Simulation summary

NaRaSb [P6̄2m]; r2SCAN + spin-orbit coupling; spin-splitting energy ΔE (VB) 0.00 meV; spin-orbit-induced spin splitting in the conduction band 0.00 meV
Cd(OH)F (cadmium hydroxyfluoride) [P2₁2₁2₁]; r2SCAN + spin-orbit coupling; spin-splitting energy ΔE (VB) 39 meV; valence-band linear Rashba/Dresselhaus spin-splitting coefficient 0.25 eV Å; spin-orbit-induced spin splitting in the conduction band 0.00 meV
LaSbF8 [P21/m]; r2SCAN + spin-orbit coupling; spin-splitting energy ΔE (VB) 0.00 meV; valence-band linear Rashba/Dresselhaus spin-splitting coefficient 0.00 eV Å; spin-orbit-induced spin splitting in the conduction band 0.00 meV; conduction band spin splitting parameter αc 0.00 eV Å
Li₅TcN₄ [Pmmn]; r2SCAN + spin-orbit coupling; spin-splitting energy ΔE (VB) 0.00 meV; valence-band linear Rashba/Dresselhaus spin-splitting coefficient 0.00 eV Å; spin-orbit-induced spin splitting in the conduction band 0.00 meV; conduction band spin splitting parameter αc 0.00 eV Å
RbTl₂PaTe₄ [P2/m]; r2SCAN + spin-orbit coupling; spin-splitting energy ΔE (VB) 0.00 meV; valence-band linear Rashba/Dresselhaus spin-splitting coefficient 0.00 eV Å; spin-orbit-induced spin splitting in the conduction band 0.00 meV; conduction band spin splitting parameter αc 0.00 eV Å
HgTeO₃ (mercury(II) tellurite) [P1̄]; r2SCAN + spin-orbit coupling; spin-splitting energy ΔE (VB) 0.00 meV; valence-band linear Rashba/Dresselhaus spin-splitting coefficient 0.00 eV Å; spin-orbit-induced spin splitting in the conduction band 0.00 meV; conduction band spin splitting parameter αc 0.00 eV Å
K₄SnO₃ [Pbca]; r2SCAN + spin-orbit coupling; spin-splitting energy ΔE (VB) 0.00 meV; valence-band linear Rashba/Dresselhaus spin-splitting coefficient 0.00 eV Å; spin-orbit-induced spin splitting in the conduction band 0.00 meV; conduction band spin splitting parameter αc 0.00 eV Å
BaCa₂MoN₄ [Pbca]; r2SCAN + spin-orbit coupling; spin-splitting energy ΔE (VB) 0.00 meV; valence-band linear Rashba/Dresselhaus spin-splitting coefficient 0.00 eV Å; spin-orbit-induced spin splitting in the conduction band 0.00 meV; conduction band spin splitting parameter αc 0.00 eV Å